Calculated properties

formula & system & theory & result \\
\hline
intermediate state in Hf-O bond cleavage by HF(aq) in HfO2 modeled as the cluster Hf(OH)3-OHf(OH)3 & 2 further explicit waters, etchant at 1 mol/L, a path on which the metal first binds the new group; at this point: with the bond whole and a new group other than water on the metal & B3LYP-D4/C-PCM & Hf–O distance to the leaving group 2.154 angstrom; internuclear separation R(Hf–F) of the new bond 2.006 angstrom; new bond–leaving group bond angle 158 deg \\
gas-phase reaction Hf(CH3O)2(OH)2 + H2O → Hf(CH3O)(OH)3 + CH3OH & - & ωB97X-D3(BJ) & distance between the Hf and O atoms of the reacting bond in the first reactant 1.93 angstrom; MBO(Hf–O) for the reacting bond in the first reactant 0.99; q_Hirshfeld(Hf) in the first reactant 0.88 e; length of the reacting H–O bond in the second reactant 0.96 angstrom; MBO(H–O) for the reacting bond in the second reactant 1.00 \\
the third intermediate in the aqueous cleavage of the Hf-O bond of Hf(OH)3-OHf(OH)3 (a cluster model of HfO2) by H3PO4 & no further explicit waters, etchant at 1 mol/L, a path on which the metal first binds the new group; at this point: with the bond whole and a new group other than water on the metal & B3LYP-D4/C-PCM & Hf–O distance to the leaving group 2.318 angstrom \\